First-principles data

Ti16C5N3 (Cm) by r2SCAN → 44 component of the elastic stiffness tensor in Voigt notation 63.9 GPa, 55 component of the elastic stiffness tensor in Voigt notation 64.3 GPa, 66 component of the elastic stiffness tensor in Voigt notation 92.3 GPa, 15 component of the elastic stiffness tensor in Voigt notation -9.3 GPa, 25 component of the elastic stiffness tensor in Voigt notation 1.1 GPa, 35 component of the elastic stiffness tensor in Voigt notation -0.4 GPa
DyZn3 (Pnma) by r2SCAN → 44 component of the elastic stiffness tensor in Voigt notation 44.8 GPa, 55 component of the elastic stiffness tensor in Voigt notation 48.0 GPa, 66 component of the elastic stiffness tensor in Voigt notation 62.8 GPa
V4Si2N (Pbam) by r2SCAN → 11 component of the elastic stiffness tensor in Voigt notation 415 GPa, 12 component of the elastic stiffness tensor in Voigt notation 140 GPa, 13 component of the elastic stiffness tensor in Voigt notation 154 GPa, 22 component of the elastic stiffness tensor in Voigt notation 392 GPa, 23 component of the elastic stiffness tensor in Voigt notation 110 GPa, 33 component of the elastic stiffness tensor in Voigt notation 307 GPa
BiMnTeO6 (P21/c) by r²SCAN+U → 44 component of the elastic stiffness tensor in Voigt notation 60.2 GPa, 55 component of the elastic stiffness tensor in Voigt notation 55.7 GPa, 66 component of the elastic stiffness tensor in Voigt notation 70.1 GPa, 15 component of the elastic stiffness tensor in Voigt notation 17.5 GPa, 25 component of the elastic stiffness tensor in Voigt notation -29.5 GPa, 35 component of the elastic stiffness tensor in Voigt notation -10.0 GPa
Fe5Rh (Cmmm) by r2SCAN → 11 component of the elastic stiffness tensor in Voigt notation 303 GPa, 12 component of the elastic stiffness tensor in Voigt notation 106 GPa, 13 component of the elastic stiffness tensor in Voigt notation 157 GPa, 22 component of the elastic stiffness tensor in Voigt notation 318 GPa, 23 component of the elastic stiffness tensor in Voigt notation 155 GPa, 33 component of the elastic stiffness tensor in Voigt notation 265 GPa
KLi6IrO6 (R-3m) by r2SCAN → 11 component of the elastic stiffness tensor in Voigt notation 162 GPa, 12 component of the elastic stiffness tensor in Voigt notation 78.1 GPa, 13 component of the elastic stiffness tensor in Voigt notation 57.0 GPa, 33 component of the elastic stiffness tensor in Voigt notation 203 GPa, 44 component of the elastic stiffness tensor in Voigt notation 60.6 GPa, 14 component of the elastic stiffness tensor in Voigt notation 14.5 GPa
Y3Ir8B6 (Fmmm) by r2SCAN → 11 component of the elastic stiffness tensor in Voigt notation 479 GPa, 12 component of the elastic stiffness tensor in Voigt notation 121 GPa, 13 component of the elastic stiffness tensor in Voigt notation 144 GPa, 22 component of the elastic stiffness tensor in Voigt notation 381 GPa, 23 component of the elastic stiffness tensor in Voigt notation 174 GPa, 33 component of the elastic stiffness tensor in Voigt notation 426 GPa
AgSnSbSe3 (P21/m) by r²SCAN+rVV10 → 46 component of the elastic stiffness tensor in Voigt notation -7.3 GPa